Task: estimate the DFT-PBE result for scandium orthotantalate (ScTaO4) (P21/c, #14) (-2.4% biaxial strain parallel to (001)).
Answer: longest distance from Sc to its first shell of neighbours 2.230 Å and strain normal to the (001) plane 2.403 %

Q: What does DFT-PBEsol give for ordered Sc2Hf0.5Zr0.5O5 (Amm2, #38) (-0.5% biaxial strain parallel to (001))?
A: The longest distance from Sc to its first shell of neighbours is 2.276 Å and the strain normal to the (001) plane is 0.418 %.